Simulation summary

| compound | case | method | remark | result |
|---|---|---|---|---|
| germanium vacancy close to the interface between SiO2 and Si0.75Ge0.25(110) strained to the Si lattice constant | 2.8 Å into the Si0.75Ge0.25 from interface 1, at a site bonded to 4 Si, Fermi level at the VBM of Si0.75Ge0.25, against Ge | HSE | one site in one model; includes a wider rearrangement of the stack; not converged with the cell's size; not checked against measurements | defect formation energy in charge state 0 3.84 eV |
| Ni(CH2CHCH2)Cp adsorbed on Si-terminated NiSi2(111) precovered with 5.2 H per nm² | supercell area of 1.15 nm² | RPBE//rev-vdW-DF2 | the same calculation in rev-vdW-DF2 missed its lab check on clean surfaces | E_form referenced to the isolated gas-phase Ni(allyl)Cp molecule -0.17 eV; ΔE_ads relative to the clean surface (positive = weaker adsorption) 0.28 eV |
| Hf(N(CH3)2)3Cp adsorbed on Si-terminated HfSi(210) (axes b < c < a) | - | rev-vdW-DF2 | this method missed its lab check | energy of formation from gaseous Hf(N(CH3)2)3Cp -1.62 eV; energy of formation from Hf(s), CH4(g), NH3(g) and H2(g) 7.47 eV |
| NH2 on the Al/Ru-terminated (110) surface of RuAl | - | optB88-vdW//rev-vdW-DF2 | the same calculation in rev-vdW-DF2 missed its lab check | ΔEf [NH3(g)/H2(g) reference] -0.63 eV |
| interstitial fluorine in amorphous gallium zinc oxide (Ga:Zn = 1:1) | site-averaged, Fermi level at the conduction band minimum (n-type limit), ½F2 reference | HISS | a learned potential made the glass; not checked against measurements | formation energy in charge state -1 -4.31 eV |
| atomic Ta on TaSi2(10-12), Si termination, precovered by 15.7 Si per nm² | supercell area of 1.53 nm² | RPBE//rev-vdW-DF2 | the same calculation in rev-vdW-DF2 missed its lab check on clean surfaces; the surface itself rearranges; the layer rearranges into a lower form than its reference; an adsorbed state may be short-lived; the layer is metastable | E_f vs. bulk Ta 0.04 eV; ΔE_ads relative to the clean surface (positive = weaker adsorption) -0.70 eV |
| interstitial O near the interface of Al2O3 on cation-terminated In0.5Ga0.5As(001) | 5.8 Å into the amorphous Al2O3 from interface 1, the upper cation-terminated (001) face of In0.5Ga0.5As against Al2O3, bonded to 2 Al + 1 O at charge 0, bonded to 3 Al at charge -2, Fermi level at the VBM of In0.5Ga0.5As, against O2 molecules | r²SCAN | one site in one model; not checked against measurements | defect formation energy in charge state 0 1.11 eV |
| SiH2CH3 adsorbed on Si-terminated PtSi(011) (axes b < a < c) precovered with 3.8 CH3 per nm² | supercell area of 1.58 nm² | rev-vdW-DF2 | this method missed its lab check on clean surfaces | formation energy E_f with respect to gaseous CH4, SiH4 and H2 -0.72 eV; ΔE_ads relative to the clean surface (positive = weaker adsorption) 0.05 eV |
| CH3CHCH2N(CH3)CH3 on θ-CuAl2(101), Al/Cu termination | - | rev-vdW-DF2 | this method missed its lab check | formation energy E_f with respect to gaseous CH4, NH3 and H2 3.35 eV |
| CoCl on the Al/Co-terminated CoAl(110) surface at an initial Co adatom coverage of 17.6 nm⁻² | supercell area of 0.91 nm² | optB88-vdW//rev-vdW-DF2 | the same calculation in rev-vdW-DF2 missed its lab check on clean surfaces; an adsorbed state may be short-lived | reaction energy of formation from solid cobalt, gaseous HCl and gaseous H2 -0.95 eV |
| Hf(HCl)Cp(NH) adsorbed on Hf/N-terminated HfN(100) | - | r2SCAN+rVV10//rev-vdW-DF2 | the same calculation in rev-vdW-DF2 missed its lab check; some starts fell apart, so it may be short-lived | formation energy with Hf(s), CH4(g), HCl(g), NH3(g) and H2(g) as reference species 3.72 eV |
| a Si vacancy near the interface of Al2O3 on Si(001) | 1.8 Å into the Si from interface 2, the lower (001) face of Si against Al2O3, at a site bonded to 4 Si, Fermi level at the VBM of Si, against Si | r²SCAN | one site in one model; a nearby site is lower; a lower state of another sort isn't counted; includes a wider rearrangement of the stack; the carrier is trapped on other atoms nearby; not checked against measurements | defect formation energy in charge state -1 2.58 eV; defect formation energy in charge state -2 3.46 eV |